formula, symmetry, system, functional, remark, result
monoclinic PdGeS3, "C2/m, no. 12", small electron polaron, r2SCAN+rVV10, no self-trapped carrier was found, self-trapping energy 0.00 eV
rhombohedral MgPdF6(01-12) slab, "R-3, no. 148", "top layer F, then 2 F, from the bulk band edges", HSE06, -, conduction band minimum below the vacuum level 6.85 eV
alpha-Si3N4, P31c, "interstitial Ta, in the growth that favours it most", r2SCAN with HSE06 band edges, further charges may be stable, defect formation energy at the valence band maximum (q = +5) -0.98 eV; defect formation energy at the valence band maximum (q = +4) -1.54 eV; defect formation energy at the valence band maximum (q = +3) -1.53 eV; defect formation energy at the valence band maximum (q = +2) 0.63 eV; defect formation energy at the valence band maximum (q = +1) 3.40 eV; defect formation energy at the valence band maximum (q = 0) 8.28 eV
triclinic CaZrGeO5, "P-1, no. 2", "F_O center, site 2i at 0.28 0.37 0.6", HSE06, -, (+/−) level relative to the valence band maximum 3.99 eV; (+/−) level's depth below the conduction band minimum 1.68 eV
rutile tin(IV) oxide, "P42/mnm, no. 136", Ta_Sn-v_O complex, r2SCAN, -, (3+/+) level relative to the valence band maximum 1.31 eV
hexagonal Y3CuSnS7(11-20) slab, "P63, no. 173", "top layer Y, then Y and 2 S", r2SCAN, -, "surface relaxation Δz of the outer Y atoms (relative to the slab center, outward positive) -0.66 Å"
tetragonal Cd2SnSiP4, "I-4, no. 82", v_P center, r2SCAN with HSE06 band edges, -, free-to-bound emission linewidth at 300 K (electron capture in charge state +1) 0.32 eV
cuprite red copper oxide, -, "boron hopping between interstitial positions, charge state +1", r2SCAN, "The r2SCAN search in the smaller supercell gave a path whose top lies 0.4 eV above this path's highest saddle in that same cell; At the lowest form or the saddle a carrier is only weakly bound, and spreads over much of the supercell; The lowest form's or the saddle's largest moves, in the smaller cell and then in HSE06, add up to over 0.8 Å, so HSE06's value is less sure", migration barrier in all three dimensions 1.25 eV